Computed values

Within OFR2, a Fe_Si[0] center (site 2 of 4) in orthorhombic La₂RuFeSi₄ (Amm2) (32-atom cell) is found to have a density of states within about 0.4 eV of the Fermi energy of 0.607 states/eV per atom, a near-EF spin polarization of -9.44 %, a cell spin magnetic moment of 4.848 μ_B and a largest single-site spin moment (m_max) of 2.227 μ_B.
A V_Zn[0] center (next to 4 Sc, 3 Zn and 4 Zr) in rhombohedral Sc₂Zr₃Zn₂ (R3m) (28-atom cell) was studied in r2SCAN, where its average nearest-neighbor outward relaxation at the defect site equals -0.045 Å and its maximum change in position of a host atom equals 0.123 Å.
tetragonal Cs₂HfCl₅I (I4mm) was studied in DSH, where its calculated band gap equals 5.7 eV.
the hexagonal Sc₃RhAl₃Si₂ (10-10) surface (P-62m) (5.7 Å film) was studied in HSE06, where its work function φ equals 3.6 eV.
the hexagonal PtPd₃ (11-20) surface (P-6m2) (8.2 Å film) was studied in HSE06, where its work function φ equals 4.8 eV.
the tetragonal BaRuP (101) surface (P4/nmm) (7.4 Å film) was studied in r2SCAN+SOC, where its work function φ equals 3.1 eV.
Within EV93, the (11-20) surface of LiBeAs (P63mc) (7.7 Å film) is found to have a calculated band gap of 1.0 eV.
Within r2SCAN, the trigonal Sr₂PtIn₆ (10-10) surface (P-3m1) (11.4 Å film) is found to have a ⟨dNN⟩ of 2.928 Å, a height difference between the highest and lowest nuclei in the film of 9.504 Å and a minimum atomic pair distance r_min of 2.750 Å.
A free-standing 2D crystal of orthorhombic AuInTe₂ (Pccm) (4 layers) was studied in PBEsol+D4, where its CBM depth below vacuum equals 4.7 eV.
tetragonal PdPt₃Ni₄Sn₈ (I4mm) was studied in PET-OMat-S (machine-learned potential), where its mean atomic volume equals 19 Å3/atom.
the monoclinic Pt₃S₂Se₂Te₂ (010) surface (Cm) (5.8 Å film) was studied in PBEsol, where its surface energy equals 0.9 J m⁻².
A sheet of NbSe2IBr (P-1) (1 layer) was studied in rVV10, where its calculated minimum direct energy gap equals 1.069 eV.
Within HSE06, the (010) surface of FePd5 (Cmmm) (17.2 Å film) (remark: doubtful: it includes the strain energy of another functional's geometry) is found to have a surface energy of 1.4 J m⁻².
Within r2SCAN+rVV10, NiAlGe (F-43m) is found to have a density of states within about 0.2 eV of the Fermi energy of 0.328 states/eV per atom and a ⟨vF⟩ of 9.238 10⁵ m/s.
tetragonal Mn₂AgAuCu₂Al₂ (P-4m2) was studied in PET-OMat-S (machine-learned potential), where its formation energy referenced to the F-43m phases of MnAuCuAl and MnAgCuAl equals 0.817 meV per atom.
monoclinic Al₆P₃As₂Sb (Pm) was studied in r2SCAN, where its unit-cell edge length a equals 5.649 Å, its length of lattice vector b equals 3.998 Å and its lattice constant c equals 12.00 Å.
Within MS-B86bl, the tetragonal HfMnAu₄ (101) surface (P4/mmm) (9.6 Å film) is found to have a density of states within about 0.2 eV of the Fermi energy of 0.511 states/eV per atom, a near-EF spin polarization of -11.94 % and a largest single-site spin moment (m_max) of 4.201 μ_B.
Within r2SCAN, a Sc_Ta center (site 1 of 3) in monoclinic Ti₅Ta₅W₂ (C2/m) (1 in 15) is found to have a unit-cell edge length a of 13.80 Å, a length of lattice vector b of 4.597 Å, a lattice constant c of 7.965 Å, an average distance from the dopant site to its 8 nearest neighbors of 2.898 Å and a volume change per atom of 0.677 %.
tetragonal BaSr₂CaSb₂O (I4mm) was studied in HSE06, where its density equals 4.646 g cm⁻³, its ⟨dNN⟩ equals 2.821 Å, its unit-cell edge length a equals 4.968 Å, its lattice constant c equals 17.73 Å, its mean shortest distance from Sr to any other atom equals 2.515 Å and its mean shortest distance from Ca to any other atom equals 2.303 Å.
Within r2SCAN+D3(BJ)-ATM, the (010) surface of MgBeSe2 (Cm) (7.7 Å film) is found to have an IP of 6.3 eV.
monoclinic ordered Al₂Se₁.₅S₁.₅ (Cm) was studied in PET-OMat-S+D3(BJ) (machine-learned potential), where its GH equals 21.77 GPa, its isotropic Young's modulus in the Voigt–Reuss–Hill (VRH) scheme equals 54.92 GPa, its maximum phonon frequency at Γ (simulation cell) equals 482.2 cm^-1, its formation energy referenced to the Cmc21 phases of Al₂S₃ and Al₂Se₃ equals 13.80 meV per atom and its Poisson's ratio (Voigt–Reuss–Hill average) equals 0.261.
monoclinic ScCr₂W₃ (Cm) was studied in r2SCAN+rVV10, where its formation enthalpy equals 0.3 eV/atom.
Within HSE03, hexagonal titanium (Ti) (P6/mmm) is found to have a density of states within about 0.4 eV of the Fermi energy of 0.754 states/eV per atom.
A Nb_Sb center (3-fold site) in monoclinic Sb₂AsS₂ (C2/m) (1 in 12) was studied in MACE-MPA-0+D3(BJ) (machine-learned potential), where its substitution energy equals 0.0 eV.